With DFT-r2SCAN, we obtain for SrCu2Ga in #166 (remark: not checked against measurements) a ρλ along the a axis at constant λ of 8.95 ×10⁻¹⁶ Ω m², a ρ₀λ product along c (constant mean free path approximation) of 48.4 ×10⁻¹⁶ Ω m² and a direction-averaged ρ₀λ product (constant mean free path approximation) of 12.3 ×10⁻¹⁶ Ω m².
With LAK, we obtain for W2CoB2 in #71 (remark: not checked against measurements) a ρλ along the a axis at constant λ of 10.3 ×10⁻¹⁶ Ω m², a resistivity–mean free path product for transport along b, constant-λ approximation of 7.98 ×10⁻¹⁶ Ω m², a ρ₀λ product along c (constant mean free path approximation) of 15.0 ×10⁻¹⁶ Ω m² and a direction-averaged ρ₀λ product (constant mean free path approximation) of 10.4 ×10⁻¹⁶ Ω m².
Calculations on SrAu2In2 in #62 (r2SCAN structure, axes b < a < c) with DFT-HSE06 yield a ρλ along the a axis at constant λ of 23.7 ×10⁻¹⁶ Ω m², a resistivity–mean free path product for transport along b, constant-λ approximation of 14.6 ×10⁻¹⁶ Ω m², a ρ₀λ product along c (constant mean free path approximation) of 28.3 ×10⁻¹⁶ Ω m² and a ρλ product (constant mean free path, from the direction-averaged conductivity) of 20.6 ×10⁻¹⁶ Ω m².
Calculations on B2 RuAl (r2SCAN structure) with DFT-HSE06 yield a ρ₀ × λ, isotropic constant electron mean free path of 5.80 ×10⁻¹⁶ Ω m².
Calculations on Heusler Ni2ZrIn (r2SCAN structure) with DFT-HSE06 yield a ρ₀ × λ, isotropic constant electron mean free path of 11.6 ×10⁻¹⁶ Ω m².
Calculations on YMgTl in P-62m (r2SCAN structure) with DFT-PBEsol yield a ρλ along the a axis at constant λ of 156 ×10⁻¹⁶ Ω m², a ρ₀λ product along c (constant mean free path approximation) of 58.9 ×10⁻¹⁶ Ω m² and a ρλ product (constant mean free path, from the direction-averaged conductivity) of 101 ×10⁻¹⁶ Ω m².
With DFT-HSE06, we obtain for tetragonal W5Si3 (remark: not checked against measurements) a ρλ along the a axis at constant λ of 16.0 ×10⁻¹⁶ Ω m², a ρ₀λ product along c (constant mean free path approximation) of 18.7 ×10⁻¹⁶ Ω m² and a direction-averaged ρ₀λ product (constant mean free path approximation) of 16.8 ×10⁻¹⁶ Ω m².
With DFT-PBEsol, we obtain for D022 VNi3 in I4/mmm (r2SCAN structure) a ρλ along the a axis at constant λ of 11.9 ×10⁻¹⁶ Ω m², a ρ₀λ product along c (constant mean free path approximation) of 11.4 ×10⁻¹⁶ Ω m² and a ρλ product (constant mean free path, from the direction-averaged conductivity) of 11.7 ×10⁻¹⁶ Ω m².
With DFT-r2SCAN, we obtain for ZrTiTe4 in #10 (r2SCAN structure, axes b < c < a) (remark: without dispersion, so weakly bound layers or chains may lie too far apart) a ρλ product (constant mean free path, from the direction-averaged conductivity) of 58.9 ×10⁻¹⁶ Ω m².
With DFT-HSE06, we obtain for Cu3Au-type PtCu3 (r2SCAN structure) a ρ₀ × λ, isotropic constant electron mean free path of 9.48 ×10⁻¹⁶ Ω m².
With DFT-r2SCAN, we obtain for Sc3Cu4Ge4 in #71 (r2SCAN structure, axes a < b < c) a ρλ along the a axis at constant λ of 22.8 ×10⁻¹⁶ Ω m², a resistivity–mean free path product for transport along b, constant-λ approximation of 27.0 ×10⁻¹⁶ Ω m², a ρ₀λ product along c (constant mean free path approximation) of 49.3 ×10⁻¹⁶ Ω m² and a ρλ product (constant mean free path, from the direction-averaged conductivity) of 29.6 ×10⁻¹⁶ Ω m².
With DFT-HSE06, we obtain for Sc3NiSi3 in #12 (r2SCAN structure, axes b < a < c) a ρλ product (constant mean free path, from the direction-averaged conductivity) of 24.9 ×10⁻¹⁶ Ω m².
With RPBE, we obtain for delta-Ni2Si (remark: not checked against measurements) a ρλ along the a axis at constant λ of 11.1 ×10⁻¹⁶ Ω m², a resistivity–mean free path product for transport along b, constant-λ approximation of 12.2 ×10⁻¹⁶ Ω m², a ρ₀λ product along c (constant mean free path approximation) of 12.9 ×10⁻¹⁶ Ω m² and a direction-averaged ρ₀λ product (constant mean free path approximation) of 12.0 ×10⁻¹⁶ Ω m².
With DFT-r2SCAN, we obtain for C54 TiSi2 (r2SCAN structure, axes a < b < c) a ρλ along the a axis at constant λ of 10.7 ×10⁻¹⁶ Ω m², a resistivity–mean free path product for transport along b, constant-λ approximation of 12.1 ×10⁻¹⁶ Ω m², a ρ₀λ product along c (constant mean free path approximation) of 13.9 ×10⁻¹⁶ Ω m² and a ρλ product (constant mean free path, from the direction-averaged conductivity) of 12.1 ×10⁻¹⁶ Ω m².
Calculations on HfMo2 in #227 (r2SCAN structure) with DFT-HSE06 yield a ρ₀ × λ, isotropic constant electron mean free path of 12.9 ×10⁻¹⁶ Ω m².
With LAK, we obtain for Lu3Cu3Ga8 in #71 (r2SCAN structure, axes a < b < c) a ρλ along the a axis at constant λ of 24.4 ×10⁻¹⁶ Ω m², a resistivity–mean free path product for transport along b, constant-λ approximation of 21.6 ×10⁻¹⁶ Ω m², a ρ₀λ product along c (constant mean free path approximation) of 32.8 ×10⁻¹⁶ Ω m² and a ρλ product (constant mean free path, from the direction-averaged conductivity) of 25.5 ×10⁻¹⁶ Ω m².
With DFT-PBEsol, we obtain for ZrIr in #63 (remark: not checked against measurements) a ρλ along the a axis at constant λ of 9.53 ×10⁻¹⁶ Ω m², a resistivity–mean free path product for transport along b, constant-λ approximation of 40.9 ×10⁻¹⁶ Ω m², a ρ₀λ product along c (constant mean free path approximation) of 19.7 ×10⁻¹⁶ Ω m² and a direction-averaged ρ₀λ product (constant mean free path approximation) of 16.7 ×10⁻¹⁶ Ω m².
With RPBE, we obtain for SrNi2Ge in #194 (remark: not checked against measurements) a ρλ along the a axis at constant λ of 7.72 ×10⁻¹⁶ Ω m², a ρ₀λ product along c (constant mean free path approximation) of 79.2 ×10⁻¹⁶ Ω m² and a direction-averaged ρ₀λ product (constant mean free path approximation) of 11.0 ×10⁻¹⁶ Ω m².
With LAK, we obtain for Hg3Tl in Pm-3m (r2SCAN structure) a ρ₀ × λ, isotropic constant electron mean free path of 14.6 ×10⁻¹⁶ Ω m².
With TASK, we obtain for D023 Al3Zr in #139 (D023 structure) (remark: not checked against measurements) a ρλ along the a axis at constant λ of 16.7 ×10⁻¹⁶ Ω m², a ρ₀λ product along c (constant mean free path approximation) of 29.6 ×10⁻¹⁶ Ω m² and a direction-averaged ρ₀λ product (constant mean free path approximation) of 19.5 ×10⁻¹⁶ Ω m².
With DFT-PBEsol, we obtain for A15 Mo3Ge (remark: not checked against measurements) a ρ₀ × λ, isotropic constant electron mean free path of 9.42 ×10⁻¹⁶ Ω m².
Calculations on body-centered cubic Mg with DFT-HSE06 (remark: not checked against measurements; the lattice has imaginary phonons at 295 K in one or more functionals) yield a ρ₀ × λ, isotropic constant electron mean free path of 8.66 ×10⁻¹⁶ Ω m².
Calculations on WNiP2 in #194 (r2SCAN structure) with DFT-HSE06 yield a ρλ along the a axis at constant λ of 26.2 ×10⁻¹⁶ Ω m², a ρ₀λ product along c (constant mean free path approximation) of 22.7 ×10⁻¹⁶ Ω m² and a ρλ product (constant mean free path, from the direction-averaged conductivity) of 24.9 ×10⁻¹⁶ Ω m².
With DFT-PBEsol, we obtain for Sc5Sn3 in P63/mcm (r2SCAN structure) a ρλ along the a axis at constant λ of 39.2 ×10⁻¹⁶ Ω m², a ρ₀λ product along c (constant mean free path approximation) of 31.7 ×10⁻¹⁶ Ω m² and a ρλ product (constant mean free path, from the direction-averaged conductivity) of 36.3 ×10⁻¹⁶ Ω m².
With LAK, we obtain for CaF2-type NiSi2 (remark: not checked against measurements) a ρ₀ × λ, isotropic constant electron mean free path of 14.3 ×10⁻¹⁶ Ω m².
With DFT-r2SCAN, we obtain for Ca2Au2Pb in #127 (r2SCAN structure) a ρλ along the a axis at constant λ of 19.5 ×10⁻¹⁶ Ω m², a ρ₀λ product along c (constant mean free path approximation) of 12.1 ×10⁻¹⁶ Ω m² and a ρλ product (constant mean free path, from the direction-averaged conductivity) of 16.2 ×10⁻¹⁶ Ω m².
Calculations on Pt2Si in #139 with LAK (remark: not checked against measurements) yield a ρλ along the a axis at constant λ of 17.1 ×10⁻¹⁶ Ω m², a ρ₀λ product along c (constant mean free path approximation) of 6.29 ×10⁻¹⁶ Ω m² and a direction-averaged ρ₀λ product (constant mean free path approximation) of 10.9 ×10⁻¹⁶ Ω m².
Calculations on Hf3Cu4Si4 in #71 (r2SCAN structure, axes a < b < c) with LAK yield a ρλ along the a axis at constant λ of 22.3 ×10⁻¹⁶ Ω m², a resistivity–mean free path product for transport along b, constant-λ approximation of 13.3 ×10⁻¹⁶ Ω m², a ρ₀λ product along c (constant mean free path approximation) of 19.8 ×10⁻¹⁶ Ω m² and a ρλ product (constant mean free path, from the direction-averaged conductivity) of 17.6 ×10⁻¹⁶ Ω m².
With LAK, we obtain for delta-YH2 (r2SCAN structure) a ρ₀ × λ, isotropic constant electron mean free path of 15.1 ×10⁻¹⁶ Ω m².
With DFT-HSE06, we obtain for NaAuIn2 in #63 (r2SCAN structure, axes a < c < b) a ρλ along the a axis at constant λ of 15.6 ×10⁻¹⁶ Ω m², a resistivity–mean free path product for transport along b, constant-λ approximation of 27.0 ×10⁻¹⁶ Ω m², a ρ₀λ product along c (constant mean free path approximation) of 16.6 ×10⁻¹⁶ Ω m² and a ρλ product (constant mean free path, from the direction-averaged conductivity) of 18.6 ×10⁻¹⁶ Ω m².
Calculations on La3Pd4Zn4 in #71 (r2SCAN structure, axes a < b < c) with LAK yield a ρλ along the a axis at constant λ of 12.9 ×10⁻¹⁶ Ω m², a resistivity–mean free path product for transport along b, constant-λ approximation of 19.5 ×10⁻¹⁶ Ω m², a ρ₀λ product along c (constant mean free path approximation) of 26.9 ×10⁻¹⁶ Ω m² and a ρλ product (constant mean free path, from the direction-averaged conductivity) of 18.1 ×10⁻¹⁶ Ω m².
With DFT-PBEsol, we obtain for Ta2AlC MAX phase in P63/mmc (remark: not checked against measurements) a ρλ along the a axis at constant λ of 9.91 ×10⁻¹⁶ Ω m², a ρ₀λ product along c (constant mean free path approximation) of 41.5 ×10⁻¹⁶ Ω m² and a direction-averaged ρ₀λ product (constant mean free path approximation) of 13.3 ×10⁻¹⁶ Ω m².